compound & space group & functional & absorption cross section per particle volume (C$_{abs}$/V) for a small sphere immersed in water, 400 to 700 nm [μm²/μm³] & absorption cross section per particle volume (C$_{abs}$/V) for a small sphere immersed in water, 700 to 1350 nm [μm²/μm³] \\
\hline
cubic PdHg & P2$_{1}$3, #198 & r2SCAN & 25 & 5.0 \\